{"compound": "Ta2ReSeS5", "space_group": "Cm", "method": "r2SCAN+rVV10", "magnetic moment [μB/atom]": 0.00}